Simulation summary

Calculations on CsRbMgCdSb$_2$ (Pm, No. 6) (2 + 2 superlattice) with HSE06 yield an energy of formation of -0.6 eV per atom.
With PBEsol, we obtain for AgAuCu$_2$Co$_2$Sn$_2$ (Pmmm, No. 47) (1 + 1 superlattice) an energy of formation of 0.1 eV per atom.